Computed values

Crystal & Case & Functional & Remark & Si-H bond length (charge state 0) [Å] & Harmonic Si-H stretch wavenumber (charge state 0) [cm-1] & Anharmonic Si-H stretch wavenumber (charge state 0) [cm-1] & Harmonic Si-D stretch wavenumber (charge state 0) [cm-1] & Anharmonic Si-D stretch wavenumber (charge state 0) [cm-1] \\
\hline
near-interfacial Si DB (three back bonds to C) with added H in a stack of SiO$_2$ on (1-100)-face 4H-SiC & interface 1, depth 0.3 Å on the 4H-SiC side & DFT (r2SCAN) & one site in one model; this method missed its lab check & 1.478 & 2248 & 2183 & 1618 & 1584 \\
N replacing one Si atom near the interface of the SiO$_2$/Si(001) stack after H addition & in the silicon, 2.8 Å away from interface 1 & DFT (r2SCAN) & one site in one model; this method missed its lab check & 1.483 & 2225 & 2152 & 1601 & 1563 \\